According to r2SCAN, Nb8C (I4/mmm) has a net moment of 0.00 μB per atom.